First-principles data

Compound  Symmetry  Case  Method  Remark  Result
B4 zinc oxide  -  Te_O, total magnetic moment 0 μB for q = +4 and 1 μB for q = +3, metastable configuration at q = +3  DFT (r2SCAN)  the same atoms are lower as another defect; one charge is never the lowest (negative U); an unsure charge correction; one charge would lose its carrier to a band; such values missed their lab check  relaxation energy (charge +3, from the geometry of charge +4) 1.21 eV
HO2⁻-induced Hf–O scission in Hf(OH)3-OHf(OH)3 (a cluster mimicking HfO2) in aqueous medium via a pathway that preserves the reagent's O–O bond  -  with 3 extra explicit water molecules and 1 M etchant, route where the new group first attaches to the metal  LC-ωPBE-D3(BJ)/SMD//B3LYP-D4  this method missed its lab check; the metal has fewer neighbors than in many solids, so may react far more easily than its film; the metal may hold too few waters; ωB97M-V's barriers on metals are below measured ones; forms with a further bridge, which can be much lower, were left out  Gibbs energy barrier at 25 °C (largest rise from the reactants or any minimum reached first) 44.7 kJ/mol; log10 of the Eyring rate per bond in s⁻¹ (25 °C, 1 mol/L of etchant) 5.0
short-circuited HfN(111)/Pca2_1-HfO2(001)/HfN(111) heterostructure with each electrode terminated by its Hf plane  -  8 cation layers, rock-salt HfN strained to match the film, abrupt interfaces, single domain, polarization referenced to cubic fluorite  RPBE on r2SCAN+rVV10 geometries  the same calculation in r2SCAN+rVV10 missed its lab check; the electrode is strained by up to 5.8%; includes any change in the interface's bonding  change in the electron barrier on polarization switching (pointing away from the electrode minus toward it) -0.71 eV
Al(111) surface, no adsorbates or surface termination groups  -  reaction C5H5* → C5H4* + H* (ligand's decomposition on a metal; following CpH → C5H5* + H), cell cross-section 1.10 nm² parallel to the surface  r2SCAN+rVV10  -  C-H distance at the transition state (a bond that the reaction breaks) 1.74 Å; lower bound on the transition state's imaginary frequency 1136 cm-1
second transition state in the aqueous cleavage of the Zr-N bond of ZrF3-NHZr(OH)3 (a cluster model of the oxidised surface of a nitride of Zr) by HF with H3O⁺  -  3 further explicit waters, etchant at 1 mol/L, its parts already together, a path on which the metal first binds the new group; at this point: Zr-N breaks  ωB97M-V/SMD//B3LYP-D4  -  Zr-N Wiberg bond order (bond to the leaving group) 0.06; intrinsic atomic orbital charge on the central Zr 1.92 e; intrinsic atomic orbital charge on the leaving N -0.94 e
TaC  Fm-3m  free-standing 0.44 nm diameter [100] nanowire, 6 atoms per repeat, as Ta3C3  RPBE on rescaled r2SCAN geometries  not checked against measurements  excess energy over the bulk crystal (0 K) 1.798 eV/atom; excess energy per nominal surface area (0 K) 2.78 J/m²
H-terminated Ge(001)-(2×1) except at the reaction site  -  reaction I* + H* → HI(g) (recombinative desorption) at facing atoms of two dimer rows (Ge-I and Sn-H), cell cross-section 2.56 nm² parallel to the surface  rev-vdW-DF2//r2SCAN+rVV10  r2SCAN+rVV10 missed its lab check on barriers; a spin crossing wasn't calculated; its electronic state is in doubt; no saddle was found  activation barrier 2.18 eV; overall barrier (largest rise from any state to a later one, desorption included) 2.18 eV
amorphous ternary oxide containing indium and zinc in a mole ratio of 1 to 3  -  Zn atom (bonded to 4 O; 3.55 Å from the defect) at an O vacancy holding one H (charge +1; as H on metal; the missing O was bonded to 2 In and 2 Zn; nearest metals Zn at 1.9 Å, Zn at 2.2 Å, In at 2.4 Å, In at 2.4 Å and Zn at 3.1 Å)  DFT (r2SCAN)  not checked against measurements; a learned potential made the glass; without the cell's charged background, about 0.2 eV higher per unit of positive charge; with the core hole its sign may differ  initial-state Zn 1s binding-energy shift (relative to its element's mean in the defect-free film) -0.16 eV; initial-state Zn 1s binding-energy shift (relative to the same atom without the defect) 0.02 eV
fluorinated m-HfO2(-111) at a coverage of 18.3 F atoms nm⁻²  -  Si atom (bonded to 3 H and N; Si-N 1.70 Å) of intact adsorbed trisilylamine, coverage 0.76 × 10¹⁴ cm⁻²  HSE06 ΔSCF on r2SCAN+rVV10 geometries  not checked against measurements; the surface is metastable, as it has a lower form; a bond of the surface opens  core-level Si 2p3/2 binding-energy shift (relative to Si bonded to 3 H and N in gaseous SiH3(NSi2H6)) 0.14 eV
zinc-blende indium phosphide  -  nearest-neighbor H_i–V_P pair, charge 0, C2v symmetry, local vibrational mode: the highest of 3, an asymmetric In-H-In stretch  RPBE at r2SCAN's lattice  the cell may be too small; may depend on the cell's size and k-points; rough, as the stretch pulls hard on its neighbours  harmonic wavenumber 963 cm-1
a-In–Ga–Zn–O with cation ratio In:Ga:Zn = 1:1:4  -  O atom (bonded to 2 In and 1 Ga; 3.39 Å from the defect) at interstitial H (charge +1; as a hydroxyl; nearest metals Zn at 2.3 Å, Ga at 2.6 Å, Ga at 2.7 Å, In at 2.9 Å and Zn at 2.9 Å)  DFT (r2SCAN)  not checked against measurements; a learned potential made the glass; without the cell's charged background, about 0.2 eV higher per unit of positive charge; with the core hole its sign may differ  initial-state O 1s binding-energy shift (relative to its element's mean in the defect-free film) -0.20 eV; initial-state O 1s binding-energy shift (relative to the same atom without the defect) 0.20 eV
wurtzite AlN  P63mc  Ge on Al's site next to Si on Al's site, charge +1, spin 1/2, about Cs symmetry, nucleus: Al with 4 N at 1.88 to 1.90 Å, 3.13 Å from the atom with the most spin, mean of 2 alike  r2SCAN on HSE06 geometries  this charge is never the stable one; the isotropic part lacks core polarization  isotropic ²⁷Al hyperfine coupling a -10.1 MHz; axial ²⁷Al hyperfine coupling b (A∥ = a + 2b) 0.26 MHz
O at the Σ3(111)[1-10] coherent twin boundary in fcc Ir  -  substitutional (Ir replaced), solute loading 3.12 atoms per nm²  PBEsol + spin-orbit coupling + Landauer transport  the same calculation in r2SCAN missed its lab check on pure metals' clean boundaries; may not be converged  specific resistance added to the clean boundary's 0.293 fΩ m²; specific resistance 0.431 fΩ m²; mean electron reflection probability 43.9 %; Landauer conductance per area 1.019 ×10¹⁵ S/m²
C6H6_ads on rhodium (100)  -  -  optB88-vdW//rev-vdW-DF2  the same calculation in rev-vdW-DF2 missed its lab check  adsorption energy (negative if bound) -2.76 eV; formation energy (against CH4(g) and H2(g)) 3.52 eV
an N vacancy near the interface of Si3N4 on the polar faces of GaN  -  2.2 Å into the amorphous Si3N4 from interface 2, the N face, (000-1), of GaN against Si3N4, at a site bonded to 3 Si, Fermi level at the VBM of GaN, against N2 molecules  hybrid DFT (HSE06)  one site in one model; not converged with the cell's size; not checked against measurements  formation energy (charge +1) -1.22 eV
gaseous WCp  -  name: (cyclopentadienyl)tungsten  binary-encounter-Bethe (BEB) theory on Hartree-Fock orbitals with an ωB97M-V threshold  not checked against measurements; a ground state's spin is unsure; a structure keeps a stray imaginary mode  total electron-impact ionization cross section at 8 eV 1.01 Å²